Simulation summary

Q: What does optB88-vdW//rev-vdW-DF2 give for the SiH₃SiHSiH₃ adsorbate on the silicon-terminated (110) face of Mo₃Si already covered by 8.9 additional silicon atoms per square nanometer (simulation cell of 1.35 nm² in the surface plane) (remark: the same calculation in rev-vdW-DF2 missed its lab check on clean surfaces; an adsorbate has partly split)?
A: The ΔΔE_ads vs. clean surface (positive = weaker binding) is 0.82 eV.

Task: estimate the r2SCAN+rVV10//rev-vdW-DF2 result for HI on Mo(110) precovered with 1.7 ethylbenzene molecules per nm² (1.75 nm² cell, PhEt: ethylbenzene) (remark: the same calculation in rev-vdW-DF2 missed its lab check on clean surfaces; an adsorbed state may be short-lived; the search may have missed a lower arrangement of the layer; the clean surface's cell may differ in width).
Answer: ΔΔE_ads vs. clean surface (positive = weaker binding) 0.07 eV

Task: estimate the RPBE//rev-vdW-DF2 result for atomic O adsorbed on Ir(211) precovered with 1.6 acac per nm² (1.82 nm² cell, acac: acetylacetonate) (remark: the same calculation in rev-vdW-DF2 missed its lab check on clean surfaces; the layer has a lower arrangement that the search missed; the search may have missed a lower arrangement of the layer; the clean surface's cell may differ in width).
Answer: ΔΔE_ads vs. clean surface (positive = weaker binding) 0.05 eV

Task: estimate the rev-vdW-DF2 result for CHOH adsorbed on Ru(0001) precovered with 0.6 cymene per nm² (1.59 nm² cell, cymene: p-cymene) (remark: this method missed its lab check on clean surfaces; an adsorbed state may be short-lived; the clean surface's cell may differ in width).
Answer: ΔΔE_ads vs. clean surface (positive = weaker binding) 0.14 eV